Computed values

We ran DD-PBE0 on r2SCAN+rVV10 geometries on PbTiO₃ in its perovskite form (film orientation: (111), biaxial strain: +2%, space group: Cm, No. 8) (remark: not checked against measurements) and found that its computed band-gap energy is 2.89 eV.
When Te interstitial within a freestanding 2H-MoTe₂ monolayer is calculated with r2SCAN+rVV10 (remark: the same atoms are lower as another defect; such values missed their lab check), the (0/−1) thermodynamic transition level below the conduction band edge is 0.03 eV.
We ran r²SCAN on a Be interstitial defect (Beᵢ) in Ta₂AlC (P6₃/mmc, hexagonal) (remark: not checked against measurements) and found that its heat of solution of Be from bulk beryllium is 0.86 eV.
When an O atom (neighbours Ga at 1.86 Å (which has 4 O), Ga at 1.87 Å (4 O), Ga at 1.90 Å (5 O)) in amorphous Ga-Zn oxide (Ga:Zn = 2:1) (defect-free, quenched sample 6, 1 eV broadening, energy scale calibrated to ZnO's measured peak) is calculated with LAK with a full core hole on r2SCAN geometries (remark: not checked against measurements; a learned potential made the glass), the O K-edge absorption cross section at the 1st of 2 peaks is 1.21 Mb and the O K-edge XAS intensity at the top of peak 2 of 2 (as a cross section) is 0.94 Mb.
We ran r2SCAN+rVV10 on the (101̄0) surface of GaN, capped with one NH₂ per top-layer Ga and one H per top-layer N, in which 6.1 NH₂ per nm² have been replaced by Cl (0.99 nm² supercell) (remark: from a provisional projection) and found that its average ICOHP of the Cl-Ga bonds for added Cl coordinated to 1 Ga is -7.10 eV and its ⟨ICOBI⟩(Cl–Ga), added Cl, CN_Ga = 1 is 0.89.
When Ba on C's site in C (Fd-3m) (charge -2, no free-carrier scattering, 1e20 defects/cm³) is calculated with r2SCAN + T-matrix and Boltzmann transport (remark: this method missed its lab check on dopants that give free carriers), the LTC at 300 K with a 20 nm boundary MFP is 57.0 W/m-K, the LTC at 300 K with a 100 nm boundary MFP is 141 W/m-K and the LTC at 300 K with a 1000 nm boundary MFP is 244 W/m-K.
We ran G0W0@ωB97X-D3(BJ)//ωB97X-D3(BJ) on gaseous WOCl (name: chlorooxotungsten) (remark: not checked against measurements) and found that its negative of the energy of occupied level 13 relative to vacuum, counted from the highest, degenerate levels grouped is 28.6 eV.
When Pt migration by the vacancy mechanism in Ru2Al3 (I4/mmm) (on Ru's site, paired with a vacancy of Ru) is calculated with RPBE on r2SCAN geometries (remark: not checked against measurements; an upper bound; activation energies built on it missed their lab check), the migration barrier within the (001) plane is 3.13 eV, the upper bound on the barrier to 3D long-range migration, Em is 6.36 eV and the maximum saddle-point energy of the dopant-moving jumps, with the lowest dopant–vacancy pair as zero is 2.79 eV.